With LAK on r²SCAN geometries, we obtain for an In atom (bonded to 5 O at 2.03 to 2.29 Å) in amorphous InGaZnO4 with a low mass density of 5.24 g cm⁻³ (defect-free, quenched sample 1) (remark: such values missed their lab check, which had only other elements; a learned potential made the glass) a quadrupole coupling constant C_Q of ¹¹⁵In of -215 MHz.